First-principles data

LAK on r2SCAN geometries run on amorphous In-Ga oxide (In:Ga = 1:5), O atom (bonded to 3 Ga; 2.93 Å from the defect) at an O vacancy holding one H (charge -1; as H on metal; the missing O was bonded to 3 Ga; nearest metals Ga at 2.0 Å, Ga at 2.2 Å, Ga at 2.2 Å, Ga at 3.4 Å and In at 3.5 Å) (remark: such values missed their lab check; a learned potential made the glass; it may ionize in a larger cell; metals trap two of the electrons, and in HSE06 such forms are almost never as stable as charge +1) finished: nuclear quadrupole coupling constant C_Q of ¹⁷O = 6.09 MHz
LAK on r2SCAN geometries run on amorphous In-Ga-Zn oxide (In:Ga:Zn = 1:2:1), O atom (bonded to 2 Ga and 1 Zn; 3.13 Å from the defect) at an O vacancy holding two H (charge +2; as one H on metal and a hydroxyl; the missing O was bonded to 2 In, 1 Ga and 1 Zn; nearest metals Zn at 2.0 Å, In at 2.2 Å, In at 2.3 Å, Ga at 2.5 Å and In at 3.4 Å) (remark: such values missed their lab check; a learned potential made the glass) finished: nuclear quadrupole coupling constant C_Q of ¹⁷O = 4.33 MHz
PW6B95-D3(BJ)//ωB97X-D3(BJ) (ωB97X-V for some structures) run on product complex (PC) for the ligand exchange WO(CH3)3Cl(g) + Al(CH3)3(g) → WO(CH3)4(g) + Al(CH3)2Cl(g), singlet (remark: not checked against measurements) finished: 298 K enthalpy referenced to the isolated reactants = -132.8 kJ/mol
r2SCAN+rVV10 run on bare rutile GeO2(110) slab, etch step CHF3(g) → CHF2 (on 1 O) + F (on 1 Ge) (CHF3 breaking its C-F bond), 1.07 nm² cell (remark: sensitive to the slab's thickness) finished: change in the slab's outward dipole per simulation cell from the unreacted surface to the products before desorption = 0.00 e Å
DFT (r2SCAN) run on amorphous gallium zinc oxide with an atomic Ga:Zn ratio of 5:1, O atom (bonded to 3 Ga; 3.58 Å from the defect) at interstitial H (charge +1; as a hydroxyl; nearest metals Ga at 2.5 Å, Ga at 2.6 Å, Ga at 2.6 Å, Ga at 2.7 Å and Ga at 3.3 Å) (remark: not checked against measurements; a learned potential made the glass; includes a lasting rearrangement of the glass; without the cell's charged background, about 0.2 eV higher per unit of positive charge; with the core hole its sign may differ) finished: ΔEB(O 1s, initial state) with respect to the pristine-film O average = 0.00 eV, O 1s binding energy shift in the initial-state approximation, relative to the same atom without the defect = 0.03 eV
PBEsol ΔSCF on r2SCAN+rVV10 geometries run on hydroxylated wurtzite ZnO(0001) (5.6 bridging OH/nm²), surface O atom (bonded to H and 2 Zn; donating an H bond to O; 0.1 Å above the adsorbate-free surface's top heavy atom) beside the adsorbed product of the step O-In(NMe2)2* + H2O → O-In(NMe2)(OH)* + HNMe2 (earlier: In(NMe2)3 monomer binds at O-H and loses NMe2 as HNMe2), coverage 0.92 per nm² (remark: its lab check passed, but had no case like this; the slab has an unscreened polarization field; the slab's own field lowers the top's lines by roughly 0.2 eV against the substrate's; the product may have lower forms) finished: O 1s binding energy (referenced to the vacuum level of the adsorbate-free surface, calibrated to one measured line) = 533.56 eV, O 1s core-level shift with respect to the substrate line = 0.03 eV
r2SCAN-D4//ωB97X-D3(BJ) run on gas-phase dissociative ionization e⁻ + Fe(C2Me2)(CO)4 → Fe(C2Me2)(CO)3 + CO⁺ + 2 e⁻, C2Me2: 2-butyne (remark: not checked against measurements) finished: thermochemical threshold at 0 K = 14.67 eV
DFT (PBEsol) run on layered hexagonal Al0.75Sc0.25N with Hf donors on 6.25% of the cation sublattice and compensating metal-site vacancies on 2.08% of it, flat layers imposed, clamped to the wurtzite phase's (0001) plane at +2% biaxial strain, one quasi-random Al32Sc12Hf3N48 cell (remark: not checked against measurements) finished: total energy relative to the wurtzite-structure film = 64.6 meV per formula unit
r2SCAN+rVV10 with HSE06 band edges run on rock salt lead selenide, Cr interstitial, with the pure elements as reservoirs (remark: a lower state may be missing; not checked against measurements) finished: defect formation energy E^f for a mid-gap Fermi level = 0.96 eV, favoured charge state with the Fermi energy at the middle of the band gap = 1 e
hybrid DFT (HSE06) run on SiO2/Al0.25Ga0.75N structure with polar interfaces, Al atom (bonded to 1 F at 1.67 Å and 3 N at 1.86 to 1.89 Å; bonded to the added F; 0.9 Å into the Al0.25Ga0.75N from the interface at the metal face (0001) of Al0.25Ga0.75N) at a Ga dangling bond (backed by three N) with added F (charge 0; at the interface at the metal face (0001) of Al0.25Ga0.75N) in a stack (remark: one small model of the interface; the passivant doesn't stay bonded at the defect; the defect has rebonded away from its first site) finished: IAO atomic charge of aluminum in the electronic ground state = 1.21 e
ωB97X-D3(BJ) run on gaseous SiBr2(NH2)2 finished: electric dipole magnitude = 2.49 D
DFT (r2SCAN) run on wurtzite gallium nitride (P6_3mc), Ga-site Si complexed with the Ga vacancy, charge -1, C1 symmetry, local vibrational mode: the highest of 6 found about its light atoms, mainly a stretch of N-Si (remark: the defect has a further local mode, which wasn't calculated) finished: harmonic vibrational wavenumber = 935 cm^-1, wavenumber ν̃ in the harmonic approximation (Si-30 replacing Si-28 on the defect's Si site) = 928 cm^-1, mode wavenumber in the harmonic approximation (one N 1.69 Å from the defect's Si labelled as ¹⁵N rather than ¹⁴N) = 912 cm^-1
r2SCAN+rVV10 run on S adsorbed on clean Ge(100)-p(2×2) with tilted dimers, 0.8 atoms/nm², 1.28 nm² cell finished: mean net atomic charge (Bader) of added S with 2 Ge neighbours = -0.73 e, average S–Ge bond length of added S bonded to 2 Ge = 2.272 Å
harmonic transition-state theory on RPBE//rev-vdW-DF2 run on CH3CH2CH3(ads) → CH3CHCH3(ads) + H(ads) on Al/Cu-terminated θ-CuAl2(101) finished: common logarithm of the rate constant of the back reaction in s⁻¹ per site, at 300 °C and unit coverages = 2.3, log10 of the reactive uptake coefficient per gas-surface collision at T = 300 °C = -18.4
ωB97M-V//ωB97X-D3(BJ) run on gas-phase dissociation TiCl4(thf)⁺ → TiCl3(thf) + Cl⁺, thf: tetrahydrofuran (remark: not checked against measurements) finished: E_diss at 0 K = 6.35 eV
transition-state theory on HSE06//r2SCAN+rVV10 with r2SCAN+rVV10's prefactor run on a single Ga adatom on bare MgO(100) (remark: the same calculation in r2SCAN+rVV10 missed its lab check on barriers) finished: per-path rate constant for hopping in the lowest-barrier direction at 25 °C = 1.9e+10 s⁻¹, per-path rate constant for hopping in the lowest-barrier direction at 100 °C = 4.5e+10 s⁻¹